DFT results

DFT-LDA predicts that VPtSSe3 (P3m1, No. 156) (+1.6% biaxial strain in the (0001) plane, other dimensions held) has a net moment of 0.20 μB per atom.
GGA-PBE gives MnPd (C2/m, No. 12) (at 6 GPa) a net moment of 0.00 μB per atom.